Computed values

| compound | symmetry | case | method | remark | result |
|---|---|---|---|---|---|
| Ir | Fm-3m | biaxial tension, ε_xx = ε_yy, σ_zz = 0, z ⊥ (111) | RPBE | not checked against measurements; in r2SCAN an instability sets in before the peak | ideal biaxial tensile strength σ_id (first peak in true stress) 39.7 GPa; nominal equibiaxial strain at the stress maximum 13 % |
| Si3N4 | P63/m | structure type: β-Si3N4, biaxial loading, ε_xx = ε_yy > 0, σ_zz = 0, z ⊥ (11-20) | HSE06 on r2SCAN geometries | not checked against measurements; in r2SCAN an instability sets in before the peak | estimated ideal biaxial strength σ_max at ε_peak(r2SCAN) 54.4 GPa |
| C | Fd-3m | in biaxial tension in (110), equal strains in the plane, free along its normal | r2SCAN | not checked against measurements | ideal biaxial tensile strength σ_id (first peak in true stress) 93.1 GPa; nominal equibiaxial strain at the stress maximum 16 %; ideal strength normalized by the biaxial modulus 0.073 |
| SiO2 | P3121 | α-quartz type, equibiaxial tensile strain in the (11-20) plane, relaxed along the plane normal | RPBE | not checked against measurements; in r2SCAN an instability sets in before the peak; the crystal gives way abruptly | ideal biaxial tensile strength σ_id (first peak in true stress) 35.5 GPa; nominal equibiaxial strain at the stress maximum 22 % |
| Cu | Fm-3m | biaxial tension, ε_xx = ε_yy, σ_zz = 0, z ⊥ (111) | RPBE | not checked against measurements; in r2SCAN an instability sets in before the peak | ideal biaxial tensile strength σ_id (first peak in true stress) 12.6 GPa; nominal equibiaxial strain at the stress maximum 14 % |